Computed values

| compound | system | theory | remark | Ru 3d5/2 binding energy (referenced to the Fermi level, calibrated to one measured line) [eV] | Ru 3d5/2 chemical shift referenced to the substrate's own Ru 3d5/2 line [eV] |
|---|---|---|---|---|---|
| bare Ru(0001) | surface Ru atom (bonded to 9 Ru, and to C and W of the adsorbate; level with the adsorbate-free surface's top heavy atom; one of 2 alike) beside the adsorbed product of the step W(CO)6 → W(CO)5* + CO*, coverage 0.99 per nm² | RPBE ΔSCF on r²SCAN+rVV10 geometries | its lab check passed, but had no case like this; the product may have lower forms | 279.72 | -0.27 |